Simulation summary

DD-r2SCANH with spin-orbit coupling run on orthorhombic BaZn(CN2)2 (Pbca) finished: calculated VBM–CBM gap = 6.27 eV
r²SCAN run on NaCaYCdF8 (I-4m2) finished: mean atomic volume = 13.2 Å3/atom
r²SCAN run on Fe3Ni2 (P4/mmm), (001) surface finished: surface energy σ = 2.50 J m-2
r²SCAN run on tetragonal ScMnPt2(112) surface (I4/mmm) finished: workfunction = 4.15 eV
r²SCAN run on Cu2Cd2In (P-3m1), (01-12) surface finished: workfunction = 4.20 eV
r2SCAN+U run on Cs2NpO4 (I4/mmm) finished: magnetic moment = 0.00 Bohr magnetons per atom
r2SCAN+U with 3 eV on V run on monoclinic ScVO4(010) surface (P2/c), on: anion, u: V 3 finished: adsorption energy of atomic hydrogen on a surface anion = -1.25 eV
r2SCAN+rVV10 run on tetragonal KSrTa2O6 (P4/mmm) finished: magnetic moment = 0.00 Bohr magnetons per atom